First-principles data

compound, system, theory, remark, result
first transition state of Al-N bond breaking in the aqueous etching of AlN by H3PO4 (modeled with the Al(OH)2(H2O)-NHAl(OH)2(H2O) cluster), "3 further explicit waters, etchant at 1 mol/L, a path on which the metal first binds the new group; at this point: Al-O forms", ωB97M-V/SMD//B3LYP-D4, -, Wiberg bond index of the Al–N bond to the leaving group 0.45; q_IAO(central Al) 1.52 e; IAO charge q(N) of the leaving atom -1.06 e; Wiberg bond order (WBO) of the forming aluminum–oxygen bond 0.15
the first transition state in the aqueous cleavage of the Al-N bond of [Al(OH)3-NH2]⁻ (a cluster model of AlN in an alkali) by F⁻, "3 further explicit waters, etchant at 1 mol/L, a path on which the metal first binds the new group; at this point: Al-F forms", ωB97M-V/SMD//B3LYP-D4, continuum solvation is poor at so high a charge, Wiberg bond index of the Al–N bond to the leaving group 0.32; q_IAO(central Al) 1.39 e; IAO charge q(N) of the leaving atom -0.79 e; Wiberg bond order (WBO) of the forming aluminum–fluorine bond 0.19
the transition state in the aqueous cleavage of the Al-N bond of Al(OH)2(H2O)-NHAl(OH)2(H2O) (a cluster model of AlN) by HBr, "3 further explicit waters, etchant at 1 mol/L, its parts already together, direct path with no adduct; at this point: Al-Br forms and Al-N breaks", ωB97M-V/SMD//B3LYP-D4, -, Wiberg bond index of the Al–N bond to the leaving group 0.11; q_IAO(central Al) 1.32 e; IAO charge q(N) of the leaving atom -1.06 e; Wiberg bond order (WBO) of the forming aluminum–bromine bond 0.73
the second transition state in the aqueous cleavage of the Al-N bond of Al(OH)2(H2O)-NHAl(OH)2(H2O) (a cluster model of AlN) by HF2⁻ with NH4⁺, "3 further explicit waters, etchant at 1 mol/L, its parts already together, a path on which the metal first binds the new group; at this point: Al-F forms", ωB97M-V/SMD//B3LYP-D4, -, Wiberg bond index of the Al–N bond to the leaving group 0.42; q_IAO(central Al) 1.49 e; IAO charge q(N) of the leaving atom -1.04 e; Wiberg bond order (WBO) of the forming aluminum–fluorine bond 0.11